Q: What does r²SCAN+D3(BJ) give for Nb2CSe2 (P-3m1)?
A: The lattice constant a is 3.317 Å, the lattice constant c is 9.030 Å, the density is 6.865 g/cm³, the mean distance to the nearest neighbour is 2.391 Å and the mean spacing of the layers is 9.030 Å.